MS-PBEl gives W substituting for Ta (site 1 of 2) in TaIr (space group Pmma) (1 in 12) (remark: doubtful: it includes the strain energy of another functional's geometry) an energy of substitution of 0.60 eV.
r²SCAN gives Mn substituting for Cu (site 2 of 3) in TiCu3Zn4 (space group P4/mmm, tetragonal) (substitution level 1/12) an energy of substitution of 0.28 eV.
HSE predicts that Zr substituting for Sc in Sc2Ru3Ni (space group R-3m, rhombohedral) (substitution level 1/8) has an energy of substitution of 0.15 eV.
MACE-MPA-0+D3(BJ) (machine-learned potential) gives S substituting for O (site 5 of 6) in monoclinic strontium metaniobate (substitution level 1/24) an energy of substitution of 3.69 eV.
GGA-PBEsol gives Ti substituting for Bi in BiInO3 (space group R3c) (1 in 8) an energy of substitution of -2.79 eV.
BEEF-vdW gives Br substituting for Te in Cu2CdSiS2Te2 (space group C2, monoclinic) (substitution level 1/8) (remark: doubtful: it includes the strain energy of another functional's geometry) an energy of substitution of 0.42 eV.
MACE-MPA-0 (machine-learned potential) gives Ge substituting for O (3-fold site) in monoclinic ZrO2 (space group P21/c) (1 in 16) an energy of substitution of 8.94 eV.
LDA predicts that Sb substituting for Ge in Ge2As2Te5 (space group P-3m1, trigonal) (substitution level 1/8) (remark: doubtful: it includes the strain energy of another functional's geometry) has an energy of substitution of 0.46 eV.